Simulation summary

With vdW-DF-C09, we obtain for the (10-10) surface of LaScPt2Ge2 (space group P-3m1) (7.6 Å film) (remark: doubtful: it includes the strain energy of another functional's geometry) an E_surf of 1.98 J m-2.

With mTASK, we obtain for an isolated sheet of InSbSe (space group Cm) (2 layers) (remark: doubtful: the run may have ended in a false, metastable or unconverged electronic or spin state) an ionisation energy of 4.56 eV.